CaAu3Zn3 [P63/m, hexagonal] / DFT (LDA) (remark: doubtful) / density of states within about 0.4 eV of the Fermi level: 0.253 states/eV per atom
Ca5Zn2Sb [Fmmm, orthorhombic], neutral Zn vacancy defect (site 1 of 2), 32 atoms/cell / DFT-PBEsol / density of states within about 0.4 eV of the Fermi level: 0.840 states/eV per atom